In-Zn-O in the amorphous phase (In:Zn at. ratio 1:1), Zn atom (bonded to 4 O; 2.08 Å from the defect) at an O vacancy (charge 0; the missing O was bonded to 2 In and 2 Zn; nearest metals In at 1.7 Å, In at 2.0 Å, Zn at 2.1 Å, Zn at 2.5 Å and In at 3.6 Å) | LAK on r2SCAN geometries (remark: such values missed their lab check; a learned potential made the glass) | C_Q(⁶⁷Zn): 26.4 MHz
Ga-Zn-O in the amorphous phase (Ga:Zn at. ratio 1:2), Zn atom (bonded to 3 O; to 4 O without the defect; 2.52 Å from the defect) at an O vacancy holding one H (charge +1; as H on metal; the missing O was bonded to 1 Ga and 3 Zn; nearest metals Ga at 1.9 Å, Zn at 2.0 Å, Zn at 2.5 Å, Zn at 2.6 Å and Zn at 3.5 Å) | LAK on r2SCAN geometries (remark: such values missed their lab check; a learned potential made the glass) | C_Q(⁶⁷Zn): 42.8 MHz
amorphous Ga-Zn oxide (Ga:Zn = 1:1), Zn atom (bonded to 5 O; 2.46 Å from the defect) at interstitial H (charge -1; as a hydroxyl; nearest metals Zn at 2.2 Å, Ga at 2.5 Å, Zn at 2.5 Å, Zn at 2.7 Å and Ga at 3.0 Å) | HSE06 on r2SCAN geometries (remark: such values missed their lab check; a learned potential made the glass; metals trap two of the electrons) | C_Q(⁶⁷Zn): 12.4 MHz
amorphous In-Zn oxide (In:Zn = 1:2), Zn atom (bonded to 4 O; 2.89 Å from the defect) at an O vacancy holding one H (charge +1; as H on metal; the missing O was bonded to 3 Zn; nearest metals Zn at 1.7 Å, Zn at 1.8 Å, Zn at 2.7 Å, Zn at 2.9 Å and Zn at 3.2 Å) | LAK on r2SCAN geometries (remark: such values missed their lab check; a learned potential made the glass; the sign means little, as η is near 1) | C_Q(⁶⁷Zn): -22.8 MHz